Sn2Sb2SeTe4 (Cm) by DFT-PBEsol => formation energy -0.18 eV/atom
B4Ga3LaO12 (R32) by SevenNet-l3i5 (machine-learned potential) => volume 10.2 Å³/atom
chalcopyrite As2SiZn, ε_biax = -1% in the (001) plane by DFT-PBEsol => lowest optical phonon at the zone centre (negative if imaginary) 69.77 cm⁻¹
MgCd2ZnS4 (I-4) by PET-OMAD-S+D3(BJ) (machine-learned potential) => lowest optical phonon at the zone centre (negative if imaginary) 58.85 cm⁻¹
GaIn2N6Sc3 (Cm) by PET-MAD-S 1.6 (machine-learned potential) => shear modulus (Hill average) 39.43 GPa, Young's modulus (Hill average) 105.8 GPa, Poisson's ratio (Hill average) 0.342, longitudinal speed of sound in a polycrystal 5.686 km/s, transverse speed of sound in a polycrystal 2.788 km/s, elastic Debye temperature 385.5 K
AlSb by DFT-PBEsol => formation energy -0.11 eV/atom [lab value: formation enthalpy -50.2 kJ/mol (cubic, 298 K)]
Co2NbNi (P4/mmm) by DFT (r2SCAN) => magnetic moment 1.03 μB/atom
Li8OSe3 (Pm-3m) by DFT-PBE (remark: without LO-TO splitting) => highest zone-center phonon 531 cm-1